HSE06 gives a film, in (001) orientation, of titanium(IV) selenide (TiSe2) (with a thickness of about 8 Å) an electron affinity of 5.3 eV.
rVV10 gives a 2D sheet of monoclinic InGa5TeSe5 (Cm, monoclinic) (1 layer thick) (remark: doubtful) an ionization energy of 5.8 eV.
r2SCAN gives the (110) surface of CaCuO2 (Cmmm) (18.9 Å film) a work function of 5.8 eV.
HSE06 predicts that orthorhombic InGa3PSb3 (Amm2, orthorhombic) has a theoretical band gap of 0.6 eV.
r2SCAN gives phosphorus on the selenium site (site 2 of 2) in trigonal Pb6SSe2Te3 (P3m1, trigonal) (1 out of 8) (remark: doubtful) a substitution energy of 1.8 eV.
PBEsol predicts that a neutral gold vacancy (next to 6 Au and 6 Pt) in tetragonal Pt4Au5 (I4/mmm, tetragonal) (simulation box of 27 atoms) has a density of states within about 0.4 eV of the Fermi level of 0.878 states/eV per atom.
r2SCAN+SOC gives a (100)-oriented monoclinic Zr3W3N4 surface (C2, monoclinic) (d_slab = 7.8 Å) a density of states within about 0.2 eV of the Fermi level of 0.407 states/eV per atom.
PBEsol+DMFT predicts that Pd substituting for Ga in zinc-blende GaP (F-43m) (1 in 27) has a largest lasting moment of a d shell in the paramagnet of 0.066 μB and a largest instantaneous moment of a d shell of 0.733 μB.
SevenNet-0 (machine-learned potential) predicts that tetragonal MoAlSb (I4mm, tetragonal) has an energy of formation of -0.1 eV/atom.
OFR2 gives neutral antisite gold on the silicon sublattice in hexagonal YAuSi (P63/mmc, hexagonal) (simulation box of 24 atoms) a density of states within about 0.4 eV of the Fermi level of 0.470 states/eV per atom.
SevenNet-0 (machine-learned potential) predicts that orthorhombic Y2CoRh3B4C2 (C222, orthorhombic) has a bulk modulus of 197 GPa.
PBEsol gives a neutral carbon vacancy in Nb2SC MAX phase (simulation box of 32 atoms) a density of states within about 0.4 eV of the Fermi level of 0.425 states/eV per atom.